| Compound | Symmetry | Functional | Shear modulus [GPa] | Young's modulus [GPa] |
|---|---|---|---|---|
| tetragonal MgGaAlTe4 | I-4 | r2SCAN+rVV10 | 17 | 43 |